Calculated properties

Formula, Case, Theory, Remark, O 1s XPS binding energy shift (initial-state approximation) referenced to the mean of all O sites in the defect-free film [eV], Initial-state O 1s core-level shift (CLS) from the same atom's binding energy in the pristine structure [eV]
amorphous InGaZnO4, "O atom (bonded to 1 In and 2 Ga; to 2 In and 2 Ga without the defect; 2.00 Å from the defect) at an O vacancy holding one H (charge +1; as H on metal; the missing O was bonded to 1 In, 1 Ga and 1 Zn; nearest metals In at 1.9 Å, Ga at 2.3 Å, Zn at 2.4 Å, In at 2.8 Å and In at 3.4 Å)", r2SCAN meta-GGA, "not checked against measurements; a learned potential made the glass; without the cell's charged background, about 0.2 eV higher per unit of positive charge; with the core hole its sign may differ", 0.51, 0.36